r2SCAN on HSE06 geometries predicts that a Mg–Cl defect pair (Mg(Ga)–Cl(O)) in beta-Ga₂O₃ (charge +1, spin 1/2, on the O site with 3 Ga at a mean 1.91 Å and the Ga site with 6 O at a mean 2.00 Å, about C1 symmetry, nucleus: Cl with 2 Ga at 2.24 to 2.40 Å and 1 Mg at 2.40 Å, part of the defect, 3.14 Å from the atom with the most spin) (remark: the isotropic part lacks core polarization; in a test radical the isotropic part was over 25% off the all-electron value) has an isotropic hyperfine parameter A_iso of chlorine-35 of -1.07 MHz and an anisotropic ³⁵Cl hyperfine parameter b (A∥ = a + 2b) of -0.14 MHz.
HSE06 on r2SCAN+rVV10 geometries gives beryllium and silicon co-doped AlN, rocksalt phase, at 8.33% and 8.33% of the cation sites, respectively (stress-free, one quasi-random Al40Be4Si4N48 cell) (remark: the same calculation in r2SCAN+rVV10 missed its lab check) an energy difference from the wurtzite phase, E − E_wurtzite of 356.8 meV per formula unit.